Calculated properties

## rutile TiO2, clean (110) surface, ordered monolayer of the amine C6H7N (R-NH2 → RNH2*, R = phenyl), areal density 3.49 nm⁻², 2-molecule supercell
rev-vdW-DF2 results
remark: this kind of calculation missed its lab check; sensitive to the slab's thickness; such changes were mostly too negative
coating-induced vacuum level shift without band bending: -1.84 eV